Calculated properties

DFT (r2SCAN) run on DyIrSi₃ (I4mm, no. 107) finished: field gradient Vzz (Ir) = -9.64 ×10²¹ V/m², field gradient's asymmetry (Ir) = 0.00, quadrupole coupling size (Ir) = 190 MHz, highest NQR line (Ir) = 95.1 MHz
DFT (r2SCAN) run on ZnSnAsP (Cc) finished: hole polaron mass = 0.30 m_e
hybrid DFT (HSE06) run on alpha-YSF, S on the F site (SF) finished: transition level above valence band (+1/-1) = 0.99 eV, transition level below conduction band (+1/-1) = 1.29 eV
r2SCAN + SOC run on SbS (P3̄m1, no. 164), mobile electrons (remark: The undoped crystal's own electrons and holes change the coefficient by 10 μV/K or more up to 10¹⁹ per cm³ at 300 K, up to 10²⁰ at 600 K and up to 10²⁰ at 900 K, and the second set's often at heavier doping and lower temperature too. Those values hang on the gap, and on giving electrons and holes the same relaxation time. r2SCAN usually makes a gap too narrow. HSE06 gives these bands a gap of 0.05 eV) finished: highest power factor over relaxation time (300 K) = 5.4 ×10¹⁰ W/(m K² s), highest power factor over relaxation time (600 K) = 16 ×10¹⁰ W/(m K² s), highest power factor over relaxation time (900 K) = 29 ×10¹⁰ W/(m K² s)
r2SCAN+rVV10 run on BaN (P1̄, no. 2) finished: quadrupole coupling size (N) = 0.804 MHz, highest NQR line (N) = 0.798 MHz
r2SCAN + SOC run on CrSnF5 (Immm) finished: orbital moments (spins along [0.44 0 1], Cr) = -0.028 μB
r2SCAN+rVV10 run on SiO₂(100) [I4̄2d] covered by Ir(111) [Fm3̄m] finished: interface dipole = -0.12 eV
r2SCAN + SOC run on GdO(NO₃) (Aem2, no. 39) finished: orbital moments (spins along c, Gd) = 0.015 μB, orbital moments (spins along b, Gd) = 0.015 μB
DFT (r2SCAN) run on AlSiCN (P3m1, no. 156) (remark: signs depend on the cell's orientation) finished: Pockels coefficient (r13) = 0.27 pm/V, Pockels coefficient (r51) = 0.09 pm/V
hybrid DFT (HSE06) run on chalcopyrite-type ZnSnSb₂, Sn self-interstitial (Snᵢ) (remark: further charges may be stable) finished: transition level above valence band (+2/0) = 0.51 eV, transition level below conduction band (+2/0) = 0.06 eV
r2SCAN with HSE06 band edges run on Ba₃W₂O₉ (R3̄c, no. 167), O self-interstitial (Oᵢ) (remark: further charges may be stable) finished: emission width at 300 K (hole capture at charge -2) = 0.72 eV
PBE0 run on m-ZrO₂, N at the O position neighboring Ca at the Zr position (NO–CaZr) (remark: the host may rearrange around Ca_Zr(0); the host may rearrange around N_O(+3)) finished: binding energy (positive if they attract) (Ca_Zr(0) + N_O(+3) → Ca_Zr–N_O(+3)) = 2.61 eV
DFT (r2SCAN) run on Pt2Cu3Au3 (Immm) finished: field gradient Vzz (Pt) = 3.80 ×10²¹ V/m², field gradient's asymmetry (Pt) = 0.04
DFT (r2SCAN) run on SnP₃ (R3̄m, no. 166) finished: energy above hull = 12 meV/atom
r2SCAN + SOC run on ZnS (P3m1, no. 156), positive charge carriers (holes) finished: Seebeck coefficient at 900 K (doping 1e+21 per cm³) = 153 μV/K
r2SCAN + SOC run on Y₆NiBr₁₀ (P1̄, no. 2) (remark: The undoped crystal's own electrons and holes change the coefficient by 10 μV/K or more up to 10¹⁹ per cm³ at 600 K and up to 10²⁰ at 900 K, and the second set's often at heavier doping and lower temperature too. Those values, of which some even have their sign reversed, hang on the gap, and on giving electrons and holes the same relaxation time. r2SCAN usually makes a gap too narrow. HSE06 gives these bands a gap of 0.86 eV) finished: undoped Seebeck coefficient (best conducting, 900 K) = -261 μV/K, undoped Seebeck coefficient (second, 900 K) = -260 μV/K
r2SCAN shifted to the HSE06 gap run on Li₅PtO₄ (P1̄, no. 2) finished: refractive index at 589 nm = 1.84
r2SCAN+rVV10 run on IrMoTe₄ (P1, no. 1) finished: mean Bader charge (Ir) = -0.43 e, mean Bader charge (Mo) = 0.77 e, mean Bader charge (Te) = -0.08 e
r2SCAN + SOC run on Ca₃SnTe₄ (P4/mmm, no. 123) (remark: The undoped crystal's own electrons and holes change the coefficient by 10 μV/K or more up to 10¹⁸ per cm³ at 900 K, and the second set's often at heavier doping and lower temperature too. Those values hang on the gap, and on giving electrons and holes the same relaxation time. r2SCAN usually makes a gap too narrow. HSE06 gives these bands a gap of 0.86 eV) finished: undoped Seebeck coefficient (300 K) = 156 μV/K
r2SCAN+rVV10 run on Nb2IrS6 (C2/m), 193Ir Mössbauer spectrum finished: quadrupole splitting (Ir) = 1.74 mm/s, field gradient Vzz (Ir) = 11.3 ×10²¹ V/m², field gradient's asymmetry (Ir) = 0.11
HSE06 + SOC run on Zr₂N₂Se (P6₃/mmc, no. 194) finished: undoped conductivity over relaxation time (a, 600 K) = 0.00010 ×10¹⁸ per Ω m s, undoped conductivity over relaxation time (a, 900 K) = 0.0076 ×10¹⁸ per Ω m s, undoped conductivity over relaxation time (c, 600 K) = 5.8e-05 ×10¹⁸ per Ω m s, undoped conductivity over relaxation time (c, 900 K) = 0.0038 ×10¹⁸ per Ω m s
r2SCAN + SOC run on V₂PtN (P6₃/mmc, no. 194) finished: orbital moments (spins along a, V) = 0.009 μB
r2SCAN + SOC run on ZrTi₂Zn₉ (R3̄m, no. 166) finished: orbital moments (spins along c, Ti) = -0.016 μB, orbital moments (spins along a, Ti) = -0.021 μB
r2SCAN+rVV10 run on Na₂HgSI₂ (Cmcm, no. 63) finished: quadrupole coupling size (Hg) = 658 MHz, highest NQR line (Hg) = 330 MHz
hybrid DFT (HSE06) run on BaYCuTe₂Se (Cmcm, no. 63), Fe at the Cu position (FeCu) finished: transition level above valence band (+1/0) = 0.87 eV, transition level below conduction band (+1/0) = 0.40 eV
r2SCAN+rVV10 run on Na₂HgIn₂Cl₆ (C2/m, no. 12) finished: field gradient Vzz (Hg) = -4.35 ×10²¹ V/m², field gradient's asymmetry (Hg) = 0.86
DFT (r2SCAN) run on SmOs₂ (P6₃/mmc, no. 194) finished: energy above hull = 0.0 meV/atom, formation energy with spin-orbit coupling = -0.272 eV/atom
HSE06 + SOC run on Ca₃Pb (Pm3̄m, no. 221), positive charge carriers (holes) finished: Seebeck coefficient at 600 K (doping 1e+18 per cm³) = -40 μV/K, Seebeck coefficient at 600 K (doping 1e+19 per cm³) = -39 μV/K, Seebeck coefficient at 600 K (doping 1e+20 per cm³) = -23 μV/K, Seebeck coefficient at 600 K (doping 1e+21 per cm³) = 70 μV/K
r2SCAN with HSE06 band edges run on BaSr₃F₈ (Pm3̄m, no. 221), La at the Ba position (LaBa), optimal growth conditions for forming the defect (remark: further charges may be stable) finished: formation energy with Fermi level in mid gap = -2.98 eV
r2SCAN + SOC run on Zr₄CoAl (P4/mcc, no. 124) finished: magnetic anisotropy constant = -0.14 MJ/m³, magnetic anisotropy energy = -0.10 meV per magnetic atom
r2SCAN+rVV10 run on Rb₆Au₂H₃Br (C2/m, no. 12), 197Au Mössbauer resonance finished: quadrupole splitting (Au) = 2.35 mm/s, field gradient Vzz (Au) = 22.0 ×10²¹ V/m², field gradient's asymmetry (Au) = 0.22
hybrid DFT (HSE06) run on InGaAlSb₃ (Imm2, no. 44), Sb vacancy (VSb), 2b (0, 0.5, 0.91) finished: transition level above valence band (+1/-1) = 0.48 eV, transition level below conduction band (+1/-1) = 0.47 eV